Calculated properties

optB88-vdW//rev-vdW-DF2 predicts that CH2CHCH adsorbed on the Si-terminated (011) surface of MnP-type RhSi (axes b < a < c) with 10.1 Si per nm² adsorbed beforehand (1.58 nm² cell) (remark: the same calculation in rev-vdW-DF2 missed its lab check on clean surfaces; the search may have missed a lower arrangement of the layer) has a formation energy with CH4(g) and H2(g) as reference states of 2.07 eV and a change in adsorption energy relative to the clean surface (positive = weaker binding) of -0.46 eV.
optB86b-vdW on r²SCAN geometries gives vacancy-assisted bismuth migration in RhAl (space group Pm-3m) (on Rh's site, paired with a vacancy of Rh) (remark: the same calculation in r2SCAN missed its lab check; may not be converged with the cell's size; an upper bound) an extrinsic diffusion activation energy (fixed vacancy concentration) of 2.79 eV.
r²SCAN ΔSCF on r²SCAN+rVV10 geometries predicts that a surface W atom (bonded to O and 10 W, and to Cl of the adsorbate; 1.1 Å below the adsorbate-free surface's top heavy atom; one of 4 alike) beside the adsorbed product of the step TiCl4 → TiCl3* + Cl* on W(110) with half a monolayer of O adsorbed at three-fold hollows in a (2×1) pattern (coverage 0.88 per nm²) (remark: its lab check passed, but had no case like this; the product may have lower forms) has a W 4f7/2 core-level binding energy relative to EF (calibrated against one experimental peak) of 31.53 eV, a W 4f7/2 BE shift from the substrate signal of 0.14 eV, an initial-state contribution to the substrate-referenced tungsten 4f7/2 binding-energy shift of 0.32 eV and a final-state (screening) contribution to the W 4f7/2 binding energy shift from the substrate line of -0.18 eV.
r²SCAN+rVV10 predicts that a 4-atom Co cluster on bare CoSi2(111), ending in a Si-Co-Si trilayer (lowest form found, unreacted with the surface) (remark: this method missed its lab check; the flat form isn't level; the reference is hcp Co, though this method puts fcc lower) has an energy per atom relative to the bulk metal of -0.11 eV.
LAK ΔSCF on r²SCAN geometries predicts that an In atom (with a share of the trapped electrons; neighbours O at 2.10, 2.14 and 2.34 Å; H at 2.43 Å; nearest metal Ga at 2.48 Å; 1.84 Å from the defect) at an O vacancy holding one H (charge -1; as H on metal; the missing O was bonded to 1 In and 2 Ga; nearest metals In at 1.8 Å, Ga at 2.0 Å, Ga at 2.2 Å, Ga at 3.3 Å and Ga at 3.5 Å) in a-InGaO (In:Ga = 1:5) (remark: not checked against measurements; a learned potential made the glass; metals trap two of the electrons, and in HSE06 such forms are almost never as stable as charge +1; without the cell's charged background, about 0.2 eV higher per unit of positive charge) has an In 3d core-level shift (CLS) from the mean In binding energy in the pristine film of 0.02 eV.
ωB97M-V//ωB97X-D3(BJ) gives the reactant complex of the gas-phase ligand exchange Zr(N(CH3)2)4 + Zn(C2H5)2 → Zr(N(CH3)2)3(C2H5) + Zn(N(CH3)2)(C2H5) (singlet) (remark: not checked against measurements) a ΔH(298 K) relative to separated reactants of -43.3 kJ/mol.
DFT (r2SCAN) gives Ba on Hf's site in HfZrO4 (space group P-1) (an ordered alloy) an unpaired-spin count for q = 0 of 0.0, an unpaired-spin count for q = -1 of 1 and an unpaired-spin count for q = -2 of 0.0.
HSE06 on r²SCAN geometries gives a Zn atom (bonded to 4 O; 2.54 Å from the defect) at interstitial H (charge -1; as a hydroxyl; nearest metals Zn at 2.5 Å, Zn at 2.7 Å, In at 2.8 Å, Zn at 2.8 Å and In at 3.1 Å) in amorphous In-Zn oxide (In:Zn = 1:2) (remark: such values missed their lab check; a learned potential made the glass; it may ionize in a larger cell; metals trap two of the electrons, and in HSE06 such forms are almost never as stable as charge +1; includes a lasting rearrangement of the glass) a ⁶⁷Zn quadrupole coupling constant (C_Q) of 13.8 MHz.
r²SCAN on HSE06 geometries predicts that a platinum dopant on a gallium site in wurtzite GaN (charge +1, spin 1, about Cs symmetry, nucleus: Ga with 4 N at 1.93 to 1.96 Å, 3.18 Å from the atom with the most spin, mean of 2 alike) (remark: the ground state is unsure) has a nuclear quadrupole coupling constant (NQCC) of gallium-69 of 9.50 MHz and a Voronoi spin population of the atom of 0.009 electrons.
HISS gives an O vacancy near the interface of HfO2/SiO2 on Si0.75Ge0.25(001) strained to Si (2.6 Å into the amorphous SiO2 from interface 1, the upper (001) face of Si0.75Ge0.25 against SiO2, total charge 0, reaction: among the atoms of Si-Si + HF, a step that breaks F-H and forms Hf-O, O-Hf, Si-H and Si-F) (remark: one path at one site in one model; a more direct path may be much lower; not checked against measurements) a transition-state energy relative to the isolated neutral site and gas-phase HF of 1.30 eV.
collision theory for hard spheres 5 Å across predicts that the gas-phase addition Nb((CH3)3CN)(N(CH3)2)3 + HI → Nb((CH3)3CNH)(N(CH3)2)3I (remark: not checked against measurements; no saddle was found, and the real rate may be far lower; may be far slower at low pressure) has a log10 of an upper limit on the rate constant (cm³ molecule⁻¹ s⁻¹) at 100 °C in the high-pressure limit of -9.6, a log10 of an upper limit on the rate constant (cm³ molecule⁻¹ s⁻¹) at 200 °C in the high-pressure limit of -9.6, a log10 of an upper limit on the rate constant (cm³ molecule⁻¹ s⁻¹) at 300 °C in the high-pressure limit of -9.5 and a log10 of an upper limit on the rate constant (cm³ molecule⁻¹ s⁻¹) at 400 °C in the high-pressure limit of -9.5.
r²SCAN with HSE06 band edges gives an iridium dopant on an yttrium site in yttrium aluminum garnet (Y3Al5O12) (in the growth that favours it most, with chemical potentials relative to the elements of 0 eV for Ir and -7.94 eV for Y) (remark: an unsure finite-size correction; not checked against measurements) a defect formation energy of the +3 charge state for EF at the valence band edge of -1.68 eV.
DFT (PBEsol) predicts that Y,Ti-codoped polar orthorhombic (Pca2_1) HfO2 with Y on 12.5% and Ti on 6.25% of the cation sites and compensating vacancies on 3.12% of the O sites (stress-free, one quasi-random Hf26Y4Ti2O62 cell, uniform polarization reversal with oxygen crossing the cation planes, through Pbcm) (remark: not checked against measurements; the polar phase is strongly distorted) has an energy barrier to polarisation reversal, ΔEb of 150.7 meV per formula unit, an end-point energy difference of the switching path (final minus initial) at fixed dopant arrangement of 33.6 meV per formula unit and a Ps = ΔP/2 along the c axis of 70.5 μC/cm².
r²SCAN with HSE06 band edges + a polaron self-interaction correction gives a zirconium dopant on a gallium site in GaAl3P4 (space group P-43m) (an ordered alloy) (remark: such peaks were too low in GaN; this method missed its lab check on levels) a free-to-bound emission peak (radiative hole capture, initial q = 0) of 1.51 eV.
r²SCAN+rVV10 gives a cell of 16 CaO formula units in the NaCl structure with 1 Ba substituting for Ca (stress-free) (remark: not checked against measurements) a formation energy with respect to 0.937 rocksalt CaO + 0.063 rocksalt BaO of 73.2 meV per formula unit.
optB86b-vdW on r²SCAN geometries predicts that vacancy-assisted osmium migration in V2AlC (space group P6_3/mmc) (on Al's site, paired with a vacancy of Al) (remark: the same calculation in r2SCAN missed its lab check) has an extrinsic diffusion activation energy (fixed vacancy concentration) of 1.28 eV.
optB88-vdW//rev-vdW-DF2 predicts that the reaction CO2* → CO* + O* on Mo(321) precovered with 9.0 CO per nm² (1.11 nm² cell) (remark: the same calculation in rev-vdW-DF2 missed its lab check on clean surfaces' barriers; the layer has a lower arrangement that the search missed; the barrier may be far too high, as the path may not begin at the reactant's lowest pose; the layer rearranges into a higher form than its reference, and a lower one may exist; the search may have missed a lower arrangement of the layer) has a TS energy shift, covered minus clean surface, gas-referenced of 1.12 eV.
DFT (r2SCAN) gives a Ga atom (bonded to 4 O; 3.79 Å from the defect) at interstitial H (charge +1; as a hydroxyl; nearest metals Zn at 2.3 Å, Zn at 2.4 Å, Ga at 2.5 Å, Zn at 2.8 Å and Zn at 3.0 Å) in a-GaZnO (Ga:Zn = 1:2) (remark: not checked against measurements; a learned potential made the glass; without the cell's charged background, about 0.2 eV higher per unit of positive charge; with the core hole its sign may differ) an initial-state Ga 1s core-level shift (CLS) from the mean Ga binding energy in the defect-free film of 0.21 eV and an initial-state contribution to the Ga 1s binding energy shift, referenced to the same atom with no defect present of -0.07 eV.
RPBE-D3(0) on r²SCAN+rVV10 geometries gives a single H2 molecule on suspended 1H-MoTe2 monolayer with one upper-face Te vacancy (V_Te) (remark: r2SCAN+rVV10 missed its lab check on the few such cases measured; the molecule can also react with the sheet) an adsorption energy E_ads (upper-face physisorbed state, negative if bound) of -0.107 eV.
DD-PBE0 on HSE06 geometries predicts that a silver interstitial defect in baddeleyite-type HfO2 (charge 0, spin 1/2, about C1 symmetry, nucleus: Hf with 7 O at 2.09 to 2.32 Å and 1 Ag at 2.57 Å, 2.57 Å from the atom with the most spin) (remark: this charge is never the stable one) has a Voronoi spin population of the atom of 0.136 electrons.
RPBE at r²SCAN's lattice predicts that a nitrogen dopant on an oxygen site complexed with a magnesium dopant on a zirconium site in monoclinic ZrO2 (space group P2_1/c) (charge 0, at a 3-fold site of O, C1 symmetry) has a bond length r(N–O) in the defect centre of 1.380 Å.
PBEsol + harmonic transition-state theory on rescaled r²SCAN geometries and vibrations gives interstitial chlorine diffusion in HfB2 (space group P6/mmm) (in the slowest direction, within the (001) plane) (remark: not checked against measurements; most of the impurity would be trapped at vacancies, so a measured diffusivity would be lower) a log10 diffusivity (m²/s, T = 100 °C) of -20.3, a log10 diffusivity (m²/s, T = 400 °C) of -14.4, a log10 diffusivity (m²/s, T = 800 °C) of -11.7, an Arrhenius activation energy Ea of diffusion at 400 °C of 0.98 eV and a log10 D0 (D0 in m²/s, T = 400 °C) of -7.1.
r²SCAN ΔSCF gives Mg on Si's site next to S on C's site in 4H-SiC (space group P63mc) (4H polytype, charge 0, on the Si site with 4 C at 1.88 to 1.89 Å and the C site with 4 Si at 1.89 Å, atom: C with 3 Si at 1.81 to 1.83 Å and 1 Mg at 2.03 Å, 2.0 Å from the defect) (remark: such values missed their lab check) a carbon 1s core-electron binding energy minus its value at the same site in the defect-free lattice of -1.29 eV, a C 1s XPS chemical shift vs. the mean of all carbon sites in the defect-free crystal of -1.32 eV, an initial-state contribution to the C 1s core-level shift relative to the same site in the perfect crystal of -1.29 eV and a core-hole screening component of the carbon 1s XPS chemical shift vs. the same crystallographic site in the defect-free crystal of 0.00 eV.
DFT (r2SCAN) predicts that the Zn vacancy at the threading screw (c-type) dislocation in ZnO (space group P63mc) (Burgers vector [0001], line along [0001], lowest core structure found, one defect per 10.4 Å of line) has a distance of the lowest-energy site from the dislocation core centre, charge state 0 of 0.7 Å.
r²SCAN+rVV10 gives the Rh(111) surface carrying 16.1 adsorbed sulfur atoms per nm², with no termination before adsorption (0.75 nm² cell) (remark: a rebuilt layer, which a real surface needn't reach; from a provisional projection; r2SCAN+rVV10's magnetism here may be an artefact) an average back-bond ICOHP to Rh before surface modification (bonds that stay intact, surface Rh that receives 1 added S) of -1.19 eV and a mean ICOHP of the intact Rh–Rh back bonds after modification, for surface Rh bonded to 1 added S of -1.11 eV.
PBEsol ΔSCF on r²SCAN+rVV10 geometries gives a C atom (bonded to H, O and 2 C) of intact adsorbed iPrOH on clean (110)-oriented In0.5Ga0.5As surface (coverage 0.69 per nm²) (remark: not checked against measurements; the alloy is an ordered stand-in) a C 1s binding energy shift with respect to C bonded to H, O and 2 C in the free isopropanol molecule of -0.50 eV.
hybrid DFT (HSE06) gives As-vacancy defect near the interface between HfO2 and GaAs(110) (0.9 Å into the GaAs from interface 1, the upper (110) face of GaAs against HfO2, at a site bonded to 3 Ga + 1 Hf) (remark: one site in one model; a metastable level; the defect moves or rebonds away from this site; includes a wider rearrangement of the stack; not converged with the cell's size; this method missed its lab check; includes rebonding) a Franck–Condon (vertical) charge transition level, -2 → -3, above the GaAs valence band edge of 1.23 eV, a lattice relaxation energy following the vertical -2 → -3 transition of 0.27 eV, a Franck–Condon (vertical) charge transition level, -3 → -2, above the GaAs valence band edge of 0.68 eV, a lattice relaxation energy following the vertical -3 → -2 transition of 0.28 eV and a ΔQ (-2/-3) of 3.8 amu^½ Å.
hybrid DFT (HSE06) predicts that an aluminum monovacancy complexed with a hafnium dopant on an aluminum site in θ-Al2O3 (space group C2/m) (charge 0, spin 1, on the Al site with 4 O at a mean 1.77 Å and the Al site with 4 O at a mean 1.77 Å, about Cs symmetry, nucleus: O with 3 Al at 1.76 to 1.88 Å, 2.67 Å from the atom with the most spin, mean of 2 alike) (remark: the ground state is unsure) has a principal component of A(¹⁷O) with the smallest absolute value of 1.24 MHz, an intermediate-magnitude principal value of the ¹⁷O hyperfine tensor of 1.30 MHz, a largest-magnitude principal value of the ¹⁷O hyperfine tensor of -5.16 MHz and a core correction A1c to the ¹⁷O Fermi-contact hyperfine coupling of 1.64 MHz.
ωB97X-D3(BJ) gives the gas-phase silylation NiCp(NO) + SiH4 → Ni(SiH3)(NO) + CpH an interatomic distance R(H-C) of the newly created bond in the second product of 1.11 Å and a Mayer bond order of the second product's new hydrogen–carbon bond of 0.92.
r²SCAN with a full core hole predicts that an O atom (neighbours Zn at 1.97 Å (which has 4 O), Zn at 1.98 Å (4 O), Zn at 1.99 Å (4 O), In at 2.10 Å (5 O); 3.58 Å from the defect) at an O vacancy (charge +2; the missing O was bonded to 1 In and 2 Zn; nearest metals In at 2.1 Å, Zn at 2.3 Å, Zn at 2.4 Å, Zn at 3.1 Å and Zn at 3.1 Å) in amorphous In-Zn oxide (In:Zn = 1:5) (remark: such values missed their lab check; a learned potential made the glass) has a chemical shift of the O K absorption edge onset vs. the same atom with the defect absent of -0.19 eV and an E_centroid(with defect) − E_centroid(without defect) for the same atom's O K-edge absorption of 0.01 eV.
hybrid DFT (HSE06) gives wurtzite AlN co-doped with Sr (25% of cation sites) and Sn (25% of cation sites) (stress-free, one quasi-random Al24Sr12Sn12N48 cell) (remark: this method missed its lab check) a calculated band gap Eg (counting any defect levels) of 1.1 eV.
DFT (r2SCAN) predicts that an Ge atom occupying an Ta site in amorphous Ru37Ta37N26 (mean over sites) (remark: not checked against measurements; a learned potential made the glass; only 2 sites gave a value) has an E_sub with μ_Ge and μ_Ta set to the bulk elements of 2.20 eV.